RPBE at r²SCAN's lattice predicts that a substitutional vanadium impurity at the Si site next to the H interstitial in 4H-SiC (4H polytype, charge +1, C1 but nearly Cs symmetry) has a d(H–C) at the defect of 1.107 angstrom.